m-HfO2, F–N defect pair (F(O)–N(O)); r2SCAN; metastable (5+/4+) charge transition level above the VBM 0.29 eV; metastable (4+/3+) charge transition level above the VBM 0.17 eV; metastable (3+/2+) charge transition level above the VBM 0.81 eV; metastable (2+/+) charge transition level above the VBM 0.78 eV; metastable (+/0) charge transition level above the VBM 0.53 eV